Simulation summary

In2Ir2Sr in Fmmm was studied in PBEsol, where its near-Fermi-level density of states (DOS, window half-width ≈ 0.4 eV) equals 0.518 states/eV per atom. Hf5NbN6 in R32 was studied in r²SCAN-L, where its near-Fermi-level density of states (DOS, window half-width ≈ 0.4 eV) equals 0.292 states/eV per atom. Within r²SCAN+rVV10, Pb_Al in Heusler AlAu2Sc (site fraction 1/8) is found to have a near-Fermi-level density of states (DOS, window half-width ≈ 0.4 eV) of 0.363 states/eV per atom. Within TASK, V_S^{×} (site 4 of 5) in a sheet of W2NbS5Te (calculated in a cell of 27 atoms) is found to have a near-Fermi-level density of states (DOS, window half-width ≈ 0.4 eV) of 0.181 states/eV per atom.